Compound & Case & Functional & Remark & Intrinsic-atomic-orbital (IAO) charge of O (ground state) [e] \\
\hline
SiO$_{2}$/GaN stack with interfaces on the polar GaN faces & O atom (bonded to 1 Si at 1.65 Å and 2 Ga at 1.98 to 2.00 Å; 3.0 Å from the defect's centre; 0.6 Å into the amorphous SiO2 from the interface at the Ga face (0001) of GaN) at an N vacancy with added O (charge +1; 1.3 Å into the GaN from the interface at the Ga face (0001) of GaN) in a stack & HSE06 & one small model of the interface & -0.80 \\
SiO$_{2}$/4H-SiC(11$\bar{2}$0) & O atom (bonded to 3 Si at 1.82 to 1.84 Å; 0.3 Å from the defect's centre; 2.5 Å into the 4H-SiC from the interface) at a C vacancy (charge +1; spin moment 1 μB; 2.2 Å into the 4H-SiC from the interface) in a stack & HSE06 & one small model of the interface; atoms move off their sites & -0.78 \\
HfO$_{2}$/SiO$_{2}$/Si$_{0.5}$Ge$_{0.5}$(001) (channel strained to Si) & O atom (bonded to 3 Hf at 1.97 to 2.27 Å; 3.6 Å into the amorphous HfO2 from the SiO2/HfO2 interface nearest the channel's lower face) in a stack & HSE06 & one small model of the interface; the alloy is an ordered stand-in & -0.74 \\
amorphous HfO$_{2}$ on single-layer WSe$_{2}$ & O atom (bonded to 3 Hf at 2.03 to 2.18 Å; 2.7 Å from the defect's centre; 6.3 Å into the amorphous HfO2 from the other interface) at interstitial H (charge -1; 6.6 Å into the amorphous HfO2 from the interface) in a stack & HSE06 on HSE06+D3(BJ) geometries & one small model of the interface; includes a wider rearrangement of the stack & -0.78 \\
amorphous HfO$_{2}$ film on amorphous In$_{3}$GaZn$_{2}$O$_{8}$ & O atom (bonded to 3 Hf at 2.04 to 2.12 Å; 1.3 Å from the defect's centre; 5.4 Å into the amorphous HfO2 from the interface) at an O vacancy (charge +2; 5.5 Å into the amorphous HfO2 from the interface) in a stack & HSE06 & one small model of the interface; includes a wider rearrangement of the stack; atoms move off their sites & -0.77 \\
HfO$_{2}$/SiO$_{2}$/Si(001) & O atom (bonded to 3 Hf at 1.98 to 2.20 Å; 2.8 Å from the defect's centre; 4.6 Å into the amorphous HfO2 from the SiO2/HfO2 interface nearest the channel's upper face) at an O vacancy (charge 0; 3.5 Å into the amorphous HfO2 from the SiO2/HfO2 interface nearest the channel's upper face) in a stack & HSE06 & one small model of the interface & -0.74 \\
SiO$_{2}$/Si(001) (model 3) & O atom (bonded to 2 Si at 1.62 to 1.64 Å with an angle of 146°; 4.3 Å from the defect's centre; 0.5 Å into the amorphous SiO2 from the interface) at a Si vacancy with added 2 H (charge -1; spin moment 1 μB; 3.4 Å into the Si from the interface) in a stack & HSE06 & one small model of the interface & -0.90 \\